ordered Cd0.8Zn0.2Te [#82]; hybrid DFT (HSE06); calculated direct band gap: 1.63 eV; vs measured: Cd0.8Zn0.2Te (alloy, F-43m): optical gap 1.57 eV (300 K, transmission cut-on energy, optical transmission)